Simulation summary

Q: What does PET-OMAD-S (machine-learned potential) give for the AuCd-type MoIr (0 0 1) surface (4.8 Å film)?
A: The γ_surf is 2.6 J/m^2.

Q: What does PBEsol give for the Pb3Cd2S3Te2 (11-20) surface [R3m] (8.4 Å film)?
A: The γ_surf is 0.3 J/m^2.

Q: What does PBEsol give for a (1 0 0) slab of MgSiO3 (magnesium metasilicate) [C2/m] (5.2 Å film)?
A: The γ_surf is 1.1 J/m^2.

Task: estimate the LDA result for the La4N2S3 (1 0 0) surface [Pnnm] (13.6 Å film) (remark: doubtful: it includes the strain energy of another functional's geometry).
Answer: γ_surf 1.3 J/m^2

Task: estimate the r²SCAN result for the trirutile cobalt tantalate (0 0 1) surface (18.0 Å film).
Answer: γ_surf 2.4 J/m^2

Task: estimate the PBE result for the Ca2AgZn (0 1 0) surface [Amm2] (8.1 Å film) (remark: doubtful: it includes the strain energy of another functional's geometry).
Answer: γ_surf 0.9 J/m^2

Task: estimate the SevenNet-0 (machine-learned potential) result for the MgCuO2 (0 0 1) surface [I4_1/amd] (4.5 Å film).
Answer: γ_surf 0.3 J/m^2

Q: What does MACE-MPA-0 (machine-learned potential) give for the (100) surface of CaN2 [I4/mmm] (5.3 Å film)?
A: The γ_surf is 0.4 J/m^2.

Task: estimate the r²SCAN result for a (10-10) slab of WN (tungsten mononitride) [P6_3mc] (7.5 Å film) (remark: doubtful: the cells may differ in a second way, such as a distortion that only some of them made, so their differences needn't come from the stated change).
Answer: γ_surf 1.4 J/m^2

Task: estimate the WC result for a (0 1 0) slab of AgInS2 (AIS) [Pna2_1] (4.1 Å film) (remark: doubtful: it includes the strain energy of another functional's geometry).
Answer: γ_surf 0.4 J/m^2

Task: estimate the revPBE+D3(BJ) result for the In2GaAl2P5 (11-20) surface [R3m] (4.0 Å film) (remark: doubtful: it includes the strain energy of another functional's geometry).
Answer: γ_surf 0.9 J/m^2

Task: estimate the revPBE result for the BaCaF4 (11-20) surface [R-3m] (4.1 Å film).
Answer: γ_surf 0.3 J/m^2

Task: estimate the r2SCAN+rVV10 result for the orthorhombic strontium zirconium oxide (0 0 1) surface [Pnma] (5.8 Å film) (remark: doubtful: it includes the strain energy of another functional's geometry).
Answer: γ_surf 1.4 J/m^2

Q: What does PBEsol give for a (1 1 0) slab of vacancy-ordered double perovskite cesium hexachlorotungstate(IV) (10.7 Å film)?
A: The γ_surf is 0.1 J/m^2.

Task: estimate the PBEsol result for the Si3C (1 0 0) surface [Pmn2_1] (10.0 Å film).
Answer: γ_surf 1.3 J/m^2

Q: What does MACE-MPA-0 (machine-learned potential) give for the LuSc2N3 (10-10) surface [P-3m1] (11.2 Å film)?
A: The γ_surf is 2.6 J/m^2.

Q: What does r²SCAN give for the rock salt potassium fluoride (0 0 1) surface (5.3 Å film) (remark: doubtful: it includes the strain energy of another functional's geometry)?
A: The γ_surf is 0.2 J/m^2.

Q: What does WC give for the CsCl-type AgY (1 1 0) surface (15.2 Å film) (remark: doubtful: it includes the strain energy of another functional's geometry)?
A: The γ_surf is 1.1 J/m^2.

Task: estimate the PET-MAD-S 1.6 (machine-learned potential) result for a (1 1 0) slab of Cd2V2O7 (cadmium pyrovanadate) [C2/m] (5.5 Å film).
Answer: γ_surf 0.6 J/m^2

Q: What does PBEsol give for the pyrite-type palladium diselenide (0 0 1) surface (9.4 Å film) (remark: doubtful: it includes the strain energy of another functional's geometry)?
A: The γ_surf is 0.4 J/m^2.

Task: estimate the PBE result for the TiRuO4 (1 0 0) surface [P-42_1m] (7.0 Å film).
Answer: γ_surf 1.1 J/m^2

Task: estimate the MACE-MPA-0 (machine-learned potential) result for the CuAl4 (0 0 1) surface [C2/m] (17.8 Å film).
Answer: γ_surf 0.8 J/m^2

In the lab, GaP (zinc-blende, F-43m) shows a surface energy of 1.9 J/m² ((110) face).
Task: estimate the rSCAN result for a (0001) slab of GaP (gallium(III) phosphide) [R-3m] (12.9 Å film) (remark: doubtful: it includes the strain energy of another functional's geometry).
Answer: γ_surf 1.6 J/m^2

Task: estimate the PBE result for the β-GaAlO3 (1 0 0) surface (5.9 Å film).
Answer: γ_surf 0.6 J/m^2